Computed values

binary-encounter-Bethe (BEB) theory on G0W0 levels//ωB97X-D3(BJ) predicts that gaseous NbCl4(OSiMe3) (name: tetrachloro(trimethylsiloxo)niobium) (remark: not checked against measurements) has an electron collisional ionisation rate coefficient in a Maxwellian plasma with kT_e = 2 eV of 5.9e-16 m³/s, an electron collisional ionisation rate coefficient in a Maxwellian plasma with kT_e = 3 eV of 5.7e-15 m³/s, an electron collisional ionisation rate coefficient in a Maxwellian plasma with kT_e = 5 eV of 4.1e-14 m³/s and an electron collisional ionisation rate coefficient in a Maxwellian plasma with kT_e = 10 eV of 2.2e-13 m³/s.